Calculated properties

Within RPBE//r2SCAN+rVV10, the reaction O-H* + Hf(OiPr)4 → O-Hf(OiPr)3* + iPrOH (Hf(OiPr)4 = tetraisopropoxohafnium) on TiN(111) terminated by a full O overlayer where the next N plane would sit, with one H per three O (supercell area of 1.62 nm²) (remark: r2SCAN+rVV10 missed its lab check on barriers; a lower path may exist) is found to have an activation barrier (from the adsorbed state) of 0.13 eV and a transition-state energy (relative to the separated reactants) of 0.10 eV.